Calculated properties

DFT-PBE gives YGaSc2Al2N6 [C2] a mean interatomic distance between yttrium and its 6 nearest neighbouring atoms of 2.332 Å and a mean interatomic distance between gallium and its 6 nearest neighbouring atoms of 2.240 Å.